compound  symmetry  system  functional  result
TiAg  Pm-3m  -  GW (G₀W₀@PBEsol)  calculated band gap 0.00 eV
Cu5In  C2/m  (001)-plane biaxial strain: -1.5%  PET-OMat-S (machine-learned potential)  lowest optical phonon at the zone centre (negative if imaginary) 71.07 cm⁻¹
In2Al4N5As  Cm  -  DFT-PBEsol  longitudinal speed of sound in a polycrystal 6.760 km/s; transverse speed of sound in a polycrystal 3.528 km/s; elastic Debye temperature 492.1 K
zinc silicon nitride  R-3m  -  DFT-PBEsol  bulk modulus 251 GPa